triclinic Zn3O2Te (P1, No. 1)
functional: r²SCAN+rVV10
volume: 17.1 Å³/atom

orthorhombic manganese iridium boride (MnIrB) (Pnma, No. 62)
functional: r2SCAN meta-GGA
volume: 11.6 Å³/atom

Pt4CuSb3 (P4/mmm)
functional: r²SCAN+rVV10
volume: 21.7 Å³/atom

TaNbRu2 (I4/mmm)
functional: r2SCAN meta-GGA
volume: 15.8 Å³/atom

tetragonal calcium cobalt carbide (CaCoC) (P42/mmc, No. 131)
functional: r2SCAN meta-GGA
volume: 15.9 Å³/atom

monoclinic Cu2Be2GeO5 (P2/c, No. 13)
functional: r2SCAN meta-GGA
volume: 10.6 Å³/atom

triclinic iron niobium oxide (FeNb5O14) (P-1, No. 2)
functional: r2SCAN meta-GGA
volume: 13.4 Å³/atom

tetragonal scandium iridium gallium boride (Sc2Ir5GaB2) (P4/mbm, No. 127)
functional: r2SCAN meta-GGA
volume: 13.3 Å³/atom

triclinic hafnium tin tantalum oxide (Hf2Sn4Ta2O13) (P1, No. 1)
functional: r2SCAN meta-GGA
volume: 14.7 Å³/atom

hexagonal manganese aluminum boride (MnAlB4) (P6/mmm, No. 191)
functional: r2SCAN meta-GGA
volume: 8.4 Å³/atom

Zn3O (C2)
functional: r2SCAN meta-GGA
volume: 13.3 Å³/atom

rhombohedral FeIn2Se3S (R-3m, No. 166)
functional: r²SCAN+rVV10
volume: 23.6 Å³/atom